Simulation summary

Task: estimate the PBEsol on HSE06 geometries result for an oxygen self-interstitial (Oᵢ) in cubic yttrium oxide in Ia3̄, No. 206 (charge +1, spin 1/2, about C1 symmetry, nucleus: Y with 7 O at 2.18 to 2.33 Å, 2.31 Å from the atom with the most spin) (remark: the isotropic part lacks core polarization).
Answer: isotropic HFCC of ⁸⁹Y 1.82 MHz and A_dip(⁸⁹Y) (A∥ = A_iso + 2A_dip) 0.09 MHz

Task: estimate the r2SCAN on HSE06 geometries result for Y on Hf's site next to a vacancy of O in monoclinic HfO2 in P21/c (charge 0, spin 1/2, on the O site with 3 Hf at a mean 2.08 Å, about C1 symmetry, nucleus: Y with 6 O at 2.14 to 2.29 Å, part of the defect, 4.03 Å from the atom with the most spin) (remark: hardly checked against measurements for such a metal; the isotropic part lacks core polarization).
Answer: isotropic HFCC of ⁸⁹Y -46.0 MHz and A_dip(⁸⁹Y) (A∥ = A_iso + 2A_dip) -5.12 MHz